Computed values

Compound, Space group, Case, Theory, Remark, Result
a-InGaO (In:Ga = 2:1), -, "Ga atom (neighbours O at 1.86, 1.86 and 1.88 Å; H at 1.56 Å; nearest metal Ga at 3.04 Å; 1.56 Å from the defect) at an O vacancy with one H 2.8 Å away (charge -1; as H on metal; the missing O was bonded to 2 In and 2 Ga; the metals nearest to the vacant site are In at 1.8 Å, Ga at 1.9 Å, In at 2.2 Å, Ga at 2.5 Å and Ga at 3.6 Å)", HSE06 on r2SCAN geometries, "such values missed their lab check; a learned potential made the glass; metals trap two of the electrons, and in HSE06 such forms are almost never as stable as charge +1; includes a lasting rearrangement of the glass", ⁷¹Ga quadrupolar coupling constant C_Q -10.7 MHz; η (EFG) 0.81
clean InP(110) surface, -, "C atom (bonded to 3 H and Si; one of 3 alike) of intact adsorbed SiMe3Cl, surface coverage 0.68 nm⁻²", r2SCAN on r2SCAN+rVV10 geometries, -, "atoms-in-molecules (AIM) charge on C in the ground state -0.68 e; C Bader charge (core-hole state, incl. hole charge) -1.40 e; adsorbate's uptake of Bader electrons in response to core ionisation (overstates the charge transfer) 0.09; max–min spread in initial-state C 1s chemical shifts among like atoms 0.11 eV"
"(2×2)-O/Ru(0001) (0.25 ML, hcp hollow)", -, "Hf atom (bonded to 4 O, and to O of the surface) of intact adsorbed Hf(OtBu)4, surface coverage 0.57 nm⁻²", PBEsol ΔSCF on r2SCAN+rVV10 geometries, "its lab check passed, but had no case like this; its calibration, in a metal, may not carry over; a bond of the surface opens; less sure for a transition metal in a compound", BE(Hf 4f7/2) relative to the Fermi edge with single-line experimental calibration 15.49 eV
"bare tetragonal SrTiO3(001), SrO-ended", -, "ordered monolayer of the thiol C18H38S (R-SH → RS* + H*, R = octadecyl, H* on a surface anion), 4.95 molecules per nm², 3 per cell", rev-vdW-DF2, "not checked against measurements; protons moved, so the layer isn't quite the equation's product", "per-molecule reaction energy ΔEr (from the uncoated surface and gaseous reactant, ΔEr < 0 favorable) -2.59 eV; reaction energy per unit area relative to the uncoated surface and gas-phase molecules (negative = favorable) -12.8 eV/nm²"
gas-phase oxidative addition Ru(chd)(CO)2 + HF → RuH(chd)F(CO)2, -, "chd: 1,3-cyclohexadiene", transition-state theory with Eckart tunneling on PW6B95-D3(BJ)//ωB97X-D3(BJ), the same calculation in ωB97M-V missed its lab check on rates; may be far slower at low pressure, log10 k_HPL at 100 °C (k in cm³/molecule/s) -25.8; log10 k_HPL at 200 °C (k in cm³/molecule/s) -23.2; log10 k_HPL at 300 °C (k in cm³/molecule/s) -21.4; log10 k_HPL at 400 °C (k in cm³/molecule/s) -20.1
Ta replacing Co at the coincidence interface between the Si-terminated (111) face of CoSi2 and a graphene bilayer, -, "a single solute atom per 1.10 nm², 3:7 in-plane cell ratio, misoriented by 10.9°, graphene strained 0.1%/0.1%", r2SCAN+rVV10, "not checked against measurements; an idealized interface, with no sites tried inside the graphene; a lower, rearranged form isn't counted", "free-surface segregation energy from its most stable form, off the lattice sites beside an empty Co site, in bulk CoSi2 (negative if bound) (solute on the CoSi2 fracture surface) -0.75 eV"
reaction Ir(MeCp)(cod)* → Ir(cyclo[C(CH2)CHCHCHCH])(cod)* + H* on Ir(211), -, "cod: 1,5-cyclooctadiene", optB88-vdW//rev-vdW-DF2, "the same calculation in rev-vdW-DF2 missed its lab check; an adsorbate's ring lies on the surface, and has nearly left its metal", activation barrier relative to the adsorbed reactant 0.66 eV
"hydroxylated α-cristobalite SiO2(101) (single silanols, 4.9 OH/nm²)", -, "band of the O-H stretch of weakly hydrogen-bonded OH bonded to Si (mixed with the O-H stretch of weakly hydrogen-bonded OH bonded to La and Si; one mode per cell) at the reacting site after the step La-O-H* + Hf(NMe2)4 → La-O-Hf(NMe2)3* + HNMe2 (earlier: LaCp3 binds at O-H and loses Cp as CpH, then H2O replaces the grafted group's Cp with OH, releasing CpH (twice)), slab model with a cell area of 1.6 nm²", r2SCAN+rVV10, "such values missed their lab check in r2SCAN+rVV10; other bonds also changed, which the equation doesn't show; the product may have lower forms", harmonic normal-mode frequency 3690 cm-1; harmonic band position after H → D exchange 2687 cm-1
the aqueous cleavage of the Si-O bond of Si(OH)3-OB(OH)2 (a cluster model of borosilicate glass) by HF with H3PO4, -, "3 further explicit waters, etchant at 1 mol/L, its parts already together, associative path", LC-ωPBE-D3(BJ)/SMD//B3LYP-D4, this method missed its lab check, "Gibbs free energy of association of the separated reactants into the reactant complex at 25 °C 19.9 kJ mol⁻¹; Gibbs free energy of the first transition state (Si-F bond formation and 2 H transfers) relative to the separated reactants at 25 °C 66.7 kJ mol⁻¹; relative free energy ΔG of the adduct IM1 at 25 °C (separated reactants taken as zero) 21.2 kJ mol⁻¹; relative Gibbs energy of TS2 (hydrogen transfer, 25 °C, separated reactants as zero) 30.9 kJ mol⁻¹; ΔG of the second intermediate vs. separated reactants (adduct, 25 °C) 18.0 kJ mol⁻¹; Int3 adduct free energy vs. free reactants (25 °C) 23.7 kJ mol⁻¹"
sapphire (aluminium oxide), -, "Cu interstitial defect neighboring a C substitutional on O, charge 0, C1 symmetry, local vibrational mode: the 2nd highest of 2", RPBE at r2SCAN's lattice, "its lab check passed, but had no case like this; may lie within the host's longitudinal optical band", mode frequency (harmonic) 883 cm-1
the reaction Ti(N(CH3)2)2Cl2* → Ti(N(CH3)2)Cl2* + N(CH3)2* on Al-terminated Al3Ti(110) precovered with 2.9 CH3CH(CH2)CH3 per nm², -, 1.4 nm² cell, rev-vdW-DF2, "this method missed its lab check on clean surfaces' barriers; the layer rearranges into a higher form than its reference, and a lower one may exist; the search may have missed a lower arrangement of the layer", "activation barrier relative to the adsorbed reactant 0.74 eV; saddle-point energy with respect to the gaseous reactant -0.35 eV; ETS(covered) − ETS(clean), both relative to the gas phase 1.17 eV"
monoclinic hafnium dioxide, P2_1/c, "H interstitial defect neighboring a Hf monovacancy, total magnetic moment 0 μB for q = +1 and 1 μB for q = 0, metastable configuration at q = +1", DD-r2SCAN + one-dimensional multiphonon theory with HSE06 coupling, "may be a broken-symmetry spin state; the host also self-traps holes; from an extrapolated curve; near or past the s-wave limit, so it only shows fast capture; such values missed their lab check badly, and real capture can be far faster", "direct non-radiative multiphonon capture cross-section for holes at 300 K, defect initially in charge state 0 2e-14 cm²"
"monolayer Ge2STe in the SnS structure, Ge and S on top, Ge and Te at the bottom", -, "in a form that is relaxed from a start with the two planes slid opposite ways, and the metals close together between the chalcogens, on the polar form's lattice", LDA, "not checked against measurements; the gap closes away from the polar form, so it's sensitive to the k-mesh", energy measured from that of the polar phase -32.23 meV per 4-atom cell
additional Ag atom in carbon-doped oxide (SiCOH) with one methyl per Si atom, -, "net charge 0, mean of the cells", HSE06 on r2SCAN geometries, not checked against measurements; the glass is a bond-switching model, "Em (10 Å, from lowest-energy site) 0.52 eV"
otherwise clean AlN(11-20), -, "reaction NH3(g) + C2H5* → NH2* + C2H6(g) (exchange with a surface group; the molecule's H atom bonds to the surface group's C atom, and the rest of the molecule stays on the surface) at a surface Al atom, a neighbouring N bears H, 1.07 nm² cell", transition-state theory on HSE06-D3(BJ)//r2SCAN+rVV10, not checked against measurements, "common logarithm of the reaction rate in s⁻¹ per open site under 1 Torr of reactant gas at 1100 °C 3.9; common logarithm of the reaction rate in s⁻¹ per open site under 1 Torr of reactant gas at 1350 °C 3.8; common logarithm of the reaction rate in s⁻¹ per open site under 1 Torr of reactant gas at 1600 °C 3.8; base-10 log of the elementary-step rate constant, in s⁻¹, from the adsorbed initial state at 1100 °C 8.3; base-10 log of the elementary-step rate constant, in s⁻¹, from the adsorbed initial state at 1350 °C 9.1; base-10 log of the elementary-step rate constant, in s⁻¹, from the adsorbed initial state at 1600 °C 9.7"
monoclinic zirconium oxide, P2_1/c, "Y substitutional on Zr neighboring a Ge substitutional on Zr, charge 0, spin 1/2, about C1 symmetry, nucleus: O with 3 Zr at 2.06 to 2.15 Å, 2.76 Å from the atom with the most spin", HSE, "a lower, rearranged state exists", ¹⁷O isotropic hyperfine coupling constant -3.31 MHz; uniaxial hyperfine constant b of the oxygen-17 nucleus (A∥ = a + 2b) -3.00 MHz; ¹⁷O CQ -0.60 MHz; quadrupole asymmetry parameter 0.51; ∫(ρ↑ − ρ↓) dV over the atom's Voronoi cell 0.016 electrons; s-orbital spin population in the atom's PAW sphere 0.001 electrons